Simulation summary

thermal atomic layer deposition of IrAl from Ir(CH2CHCH2)3, followed by AlCl3 and then H2, on the mixed Al/Ir-terminated IrAl(110) surface, doses: 10 Pa for 2 s then 100 Pa for 10 s then 100 Pa for 10 s, with 5 s purges / a mean-field microkinetic model on optB88-vdW//rev-vdW-DF2 (worse than guessing on published processes) (remark: this model missed its lab check; the model has no sink for the precursor's carbon, so any that stays limits growth; self-limited growth) / net Al atom uptake per ALD cycle at 300 °C 1.3 atoms/nm² / net Ir atom uptake per ALD cycle at 300 °C 1.3 atoms/nm²
thermal ALD of Al3Ta on Al-terminated Al3Ta(110) from TaF5, then AlH3(N(CH3)3), doses: 10 Pa for 2 s then 100 Pa for 10 s, with 5 s purges / a mean-field microkinetic model on optB88-vdW//rev-vdW-DF2 (worse than guessing on published processes) (remark: this model missed its lab check; some by-products' volatility is assumed; growth, with solid AlF3 favoured; the co-reactant alone keeps depositing its own metal) / net Al atom uptake per ALD cycle at 100 °C 3.5 atoms/nm² / net Ta atom uptake per ALD cycle at 100 °C 0.68 atoms/nm²